VTe [P4/nmm]; r2SCAN+rVV10; energy above hull: 307 meV/atom; cohesive energy: 4.05 eV/atom; density: 5.83 g/cm³; formation energy with spin-orbit coupling: -0.319 eV/atom
orthorhombic perovskite CrYbO<sub>3</sub>; r2SCAN; energy above hull: 0.0 meV/atom; cohesive energy: 5.80 eV/atom; density: 8.52 g/cm³; formation energy with spin-orbit coupling: -3.013 eV/atom